Simulation summary

Task: estimate the r2SCAN with semicore states result for an O atom (bonded to 1 In, 1 Ga and 1 Zn at 1.87 to 2.01 Å) in InGaZnO₄ (amorphous, low density, 5.53 g/cm³) (defect-free, melt-quenched sample 4) (remark: such values missed their lab check; a learned potential made the glass).
Answer: nuclear quadrupole coupling constant C_Q of ¹⁷O 5.74 MHz

Task: estimate the r²SCAN result for one impact of a neutral 15 eV Ar atom on fluorinated monoclinic HfO₂(1̄11) at a coverage of 18.3 F nm⁻² (incident along the normal, aimed at a point 0.1 Å from the highest atom, which is F, on a line that passes 0.08 Å from F 1.8 Å above the top and 0.69 Å from Hf at the top, slab at 0 K, at the moment of the greatest force on the projectile) (remark: not checked against measurements; one trajectory, not a mean).
Answer: potential energy change ΔE_pot from the resting slab and far-off projectile 8.09 eV

Q: What does HSE06 on r2SCAN geometries give for SiO2 in P3121 (α-quartz structure, in uniaxial strain normal to (0001), lateral lattice held) (remark: not checked against measurements; another distortion may set in much earlier)?
A: The theoretical strength in uniaxial strain estimated at the r2SCAN peak-stress strain is 63.8 GPa.

Q: What does transition-state theory on optB88-vdW//r2SCAN+rVV10 give for the reaction O-H* + MoCl5 → O-MoCl4* + HCl at a full inhibitor layer of butylsilane (bound by SiH3(nBu) + H* → SiC4H11* + H2; 2.7 per nm²) on amorphous Al2O3 with 7.2 OH per nm² (1.11 nm² cell, gas at 10 Pa) (remark: not checked against measurements; an unconfirmed saddle; one patch of a glass that a learned potential made; the slab has a lower form; with estimated vibrations)?
A: The log10 k_fwd (k_fwd in s⁻¹, adsorbed reactant) at 400 °C is 3.3.

Task: estimate the rev-vdW-DF2 result for CH₃C(CH₃)OH adsorbed on the Ir(111) surface.
Answer: nearest-neighbour C_ads–Ir_surf distance 2.13 Å, nearest-neighbour O_ads–Ir_surf distance 2.22 Å, r(C–C) within the adsorbate 1.52 Å and C–O bond distance in the adsorbate 1.51 Å

Q: What does GGA-PBEsol give for the band of the antisymmetric C-H stretch of CH3 bonded to Si (2 modes per cell) at the reacting site after the step SiH3CH3(g) → SiH2CH3* + H* (at the two atoms of one dimer (bare Ge and bare Ge)) on otherwise H-passivated Si(001)-(2×1) surface (cell area 2.4 nm²) (remark: the product may have lower forms)?
A: The intensity-weighted average harmonic wavenumber is 3047 cm⁻¹.

Task: estimate the PBEsol + Landauer transport result for the Rh/Rh via interface, fcc (111) on both sides, with 3.6 N atoms/nm² at the interface (stack given from the bottom upwards, close-packed rows parallel, two leads in alignment) (remark: the same calculation in r2SCAN missed its lab check on sharp joins of pure metals; an idealized interface).
Answer: area-specific resistance 0.189 fΩ m², 1 − T̄ (T̄ = mean electron transmission probability) 29.0 % and Landauer conductance per unit area 1.537 ×10¹⁵ S/m²

Task: estimate the a mean-field microkinetic model on RPBE//rev-vdW-DF2 (worse than guessing on published processes) result for thermal ALD of ruthenium films on Ru(101̄5) from the trimethylenemethane complex Ru(tmm)(CO)₃ with N₂H₄ as the second reactant (doses: 10 Pa for 2 s then 100 Pa for 10 s, with 5 s purges, tmm: trimethylenemethane) (remark: this model missed its lab check; every site acts as a step edge in the model; the precursor already loosens a ligand as it lands; the model has no sink for the precursor's carbon, so any that stays limits growth; no sign that the precursor is stable).
Answer: ALD window upper limit (scan range 50–400 °C) 400 °C

Task: estimate the r²SCAN result for the bcc Mo(110)/N/bcc Mo(110) junction with 3.6 N atoms per nm² (bottom-to-top order, close-packed directions parallel) (remark: an idealized interface).
Answer: nitrogen net Bader charge per unit area -5.5 e/nm²

Task: estimate the binary-encounter-Bethe (BEB) theory on Hartree-Fock orbitals with an ωB97M-V threshold result for gaseous Se(SiH3)Cl (name: chloro(silyl)selenium) (remark: not checked against measurements).
Answer: 10 eV total electron ionisation (EI) cross-section 0.177 Å², 12 eV total electron ionisation (EI) cross-section 0.711 Å², 15 eV total electron ionisation (EI) cross-section 2.08 Å², 20 eV total electron ionisation (EI) cross-section 5.03 Å², 30 eV total electron ionisation (EI) cross-section 8.75 Å² and 50 eV total electron ionisation (EI) cross-section 11.3 Å²

Task: estimate the transition-state theory on r2SCAN+rVV10 result for the reaction Mo(C6H6)2 → Mo(C6H6)* + C6H6 on β-Si₃N₄(0001) with 6.0 × 10¹⁴ cm⁻² OH and 6.0 × 10¹⁴ cm⁻² NH (cell footprint 1.50 nm², gas pressure set to 10 Pa) (remark: this method missed its lab check on sticking probabilities; a lower path may exist; a structure isn't fully relaxed; an upper limit; from a constrained structure, not a true saddle; the final products' energy is unknown; the product isn't quite the equation's; the slab has a lower form; with estimated vibrations).
Answer: log10 of the net rate per site in s⁻¹ at 150 °C, ignoring competing reactions -27.3, log10 of the net rate per site in s⁻¹ at 250 °C, ignoring competing reactions -22.1, log10 of the net rate per site in s⁻¹ at 350 °C, ignoring competing reactions -18.6 and log10 of the net rate per site in s⁻¹ at 450 °C, ignoring competing reactions -16.0

Q: What does RPBE//rev-vdW-DF2 give for the reaction SiCl2SiCl3* → SiCl3* + SiCl2* on Si-terminated tetragonal MoSi2(112) precovered with 3.2 CH per nm² (1.24 nm² cell) (remark: the surface itself rearranges; the barrier may be too high, as the path starts above the reactants' lowest state)?
A: The transition-state energy relative to the separately adsorbed products is 2.09 eV.

Q: What does scalar-relativistic r2SCAN give for the isolated neutral H–Zn diatomic system (most stable electronic state found within the spin-unrestricted approach)?
A: The ⟨S²⟩ at 0.25 Å is 0.76, the ⟨S²⟩ at 0.3 Å is 0.76, the ⟨S²⟩ at 0.35 Å is 0.76, the ⟨S²⟩ at 0.4 Å is 0.76, the ⟨S²⟩ at 0.45 Å is 0.76 and the ⟨S²⟩ at 0.5 Å is 0.76.

Q: What does HSE06-D3(BJ)//r2SCAN+rVV10 give for the reaction Ba* + F* + SiI4(g) → BaI* + SiFI3(g) at a top Ba atom (originally bonded to 7 F) on BaF₂ (111) (1.48 nm² surface cell) (remark: not checked against measurements)?
A: The ligand-uptake reaction energy is -1.02 eV.